DFT-r2SCAN run on Ca2Cu2SbP (P-6m2) finished: electrons per atom (filled shells, P 3p) = 4.7, band centre from the Fermi level (filled shells, P 3p) = -3.79 eV
DFT-r2SCAN run on ErMo2SbO9 (C2/c) finished: electrons per atom (filled shells, Er 5d) = 1.1, band centre from the valence band top (filled shells, Er 5d) = -3.49 eV, electrons per atom (filled shells, Mo 4d) = 3.4, band centre from the valence band top (filled shells, Mo 4d) = -4.29 eV, electrons per atom (filled shells, Sb 5s) = 1.5, band centre from the valence band top (filled shells, Sb 5s) = -5.59 eV
DFT-r2SCAN run on Ba7H12Cl2 (P-6) finished: volume = 19.8 Å³/atom
r²SCAN+rVV10 run on Hg2O(NO3) (P21/c) finished: mean Bader charge (Hg) = 0.88 e, mean Bader charge (N) = 0.88 e, mean Bader charge (O) = -0.66 e